Calculated properties

silicon (Si) [#227], ordered substitutional alloy with Ge occupying 1/16 of the Si sites, F4̄3m Si₁₅Ge cell, zero net charge, [111] tensile loading, transverse and shear stresses relaxed by r²SCAN -> shortest Si-Si distance (among the unstrained crystal's neighbours, at the highest stress) 2.38 Å, longest Si-Si distance (among the unstrained crystal's neighbours, at the highest stress) 2.76 Å, shortest Si-Ge distance (among the unstrained crystal's neighbours, at the highest stress) 2.42 Å, longest Si-Ge distance (among the unstrained crystal's neighbours, at the highest stress) 2.77 Å